crystal & space group & case & functional & remark & result \\
\hline
Ag4GaSn & C2/m & neutral Ga vacancy, 24-atom cell, from the pure elements & DFT (r2SCAN) & - & formation energy E_f 0.7 eV \\
(110) ScPd₂Pb surface & Fm3̄m & 7.0 Å film & hybrid DFT (HSE06) & - & calculated bandgap 0.0 eV \\
(110) Ti₂CoZn surface & P4/mmm & 4.2 Å film & hybrid DFT (HSE06) & - & work function φ 4.4 eV \\
TiWN2 & P3m1 & neutral N vacancy (next to 3 Ti and 1 W), 32-atom cell & DFT (r2SCAN) & - & mean outward relaxation of the nearest neighbours around the defect -0.163 angstrom; largest displacement magnitude among host-lattice atoms 0.284 angstrom \\
Ca₂Zn₃Al & P6₃/mmc & - & PET-MAD-S 1.6 (machine-learned potential) & - & B_0 51 GPa \\
(100) NiCu₅ surface & C2/m & 7.5 Å film & DFT-LDA & - & average DOS within approximately ±0.2 eV of the Fermi level 0.474 states/eV per atom \\
TaNi & P4/nmm & - & MACE-MPA-0 (machine-learned potential) & without LO-TO splitting & top zone-centre optical mode 152 cm⁻¹ \\
Hf₇C₃ & R3̄m & Zr dopant on a Hf site (Zr_Hf) (site 4 of 4), 1 in 28 & DFT (r2SCAN) & - & cell parameter a 3.255 angstrom; unit-cell parameter c 55.06 angstrom; average of the 3 shortest interatomic distances from the doping site 2.309 angstrom; volumetric strain based on volume per atom 0.185 % \\
ZrRuIn & - & (010) slab, about 12 Å thick ({001} on the underlying tetragonal axes) & DFT (PBEsol) & - & cell parameter a 4.317 angstrom; cell length b 4.386 angstrom; average nearest-neighbor distance ⟨d_NN⟩ 2.721 angstrom; vertical distance between the top and bottom atoms 9.449 angstrom \\
InGeTe₃ & R3̄ & 2D sheet, 2 layers & DFT-LDA & - & ionization energy 5.4 eV \\
CaAu₁₀Ag₂ & P1̄ & Zn dopant on an Ag site (Zn_Ag), 1 in 4 & GAM & doubtful: it includes the strain energy of another functional's geometry & substitution energy E_sub -0.4 eV \\
Ti6CoS2 & P-62m & (10-10) surface, 17.3 Å film & DFT (PBEsol) & - & average nearest-neighbor distance ⟨d_NN⟩ 2.441 angstrom; slab thickness between the outermost nuclei 15.83 angstrom; minimum interatomic distance 2.278 angstrom \\